Calculated properties

a mean-field microkinetic model on RPBE//rev-vdW-DF2 (worse than guessing on published processes) predicts that thermal ALD of TiSi2 on Si-terminated C49-TiSi2(021) (axes a < c < b) from Ti(CH3)2Cp2, then SiCl4, then H2 (doses: 10 Pa for 2 s then 100 Pa for 10 s then 100 Pa for 10 s, with 5 s purges) (remark: this model missed its lab check; the model has no sink for the precursor's carbon, so any that stays limits growth; no growth of TiSi2; that may be false, as this functional puts deposition too far uphill) has a net Si growth per cycle (100 °C) of 0.00 atoms/nm², a net Ti growth per cycle (100 °C) of 0.00 atoms/nm², a net Si growth per cycle (200 °C) of 0.00 atoms/nm², a net Ti growth per cycle (200 °C) of 0.00 atoms/nm², a net Si growth per cycle (300 °C) of 0.00 atoms/nm² and a net Ti growth per cycle (300 °C) of 0.00 atoms/nm².